Within PW91, AgHg3Li12 (Pm-3m) (remark: doubtful) is found to have a formation energy referenced to the Fm-3m phases of HgLi3 and AgLi3 of 4.741 meV atom⁻¹.